Simulation summary

Calculations on the gold chromium oxide Au$_2$CrO$_2$ in P-3m1, trigonal (same cell size and shape as Ag$_2$CrO$_2$) with DFT-HSE06 yield a spin polarisation in the vicinity of the Fermi level of 74.95 % and a largest single-site spin moment (m$_{max}$) of 2.594 μB.

Calculations on the Ba-Co-In compound BaCoIn$_3$ in Pm-3m, cubic (same cell size and shape as BaRuIn$_3$) with DFT-r2SCAN (remark: doubtful) yield a spin polarisation in the vicinity of the Fermi level of 7.89 %.

Calculations on the Mg-Sc-Co compound MgSc$_3$Co$_2$ in P4/mmm, tetragonal with DFT-PBEsol yield a spin polarisation in the vicinity of the Fermi level of 9.63 %.

With DFT-r2SCAN, we obtain for the barium manganese iron phosphide BaMnFeP$_2$ in I-4m2, tetragonal (remark: doubtful) a spin polarisation in the vicinity of the Fermi level of 66.26 % and a largest single-site spin moment (m$_{max}$) of 3.577 μB.